- trigonal Co₃Al₂Fe (space group No. 164): PET-OMat-S (machine-learned potential) shear modulus (VRH average) 99.80 GPa, E_Hill 252.9 GPa, highest phonon frequency at q = 0 for the cell used in the calculation 354.5 cm⁻¹, enthalpy of mixing ΔH_mix from the Pm3̄m end members CoFe and CoAl -4.036 meV per atom